Calculated properties

crystal  case  functional  remark  quadrupolar coupling constant of ⁹¹Zr [MHz]
monoclinic zirconia  H interstitial defect paired with a substitutional N impurity at the O site, charge -1, spin 1/2, on the O site with 3 Zr at a mean 2.09 Å, about C1 symmetry, nucleus: Zr with 6 O at 2.13 to 2.28 Å, 1 N at 2.17 Å and 1 H at 2.41 Å, with the most spin  DD-PBE0 on HSE06 geometries  not checked against measurements; this charge is never the stable one  23.6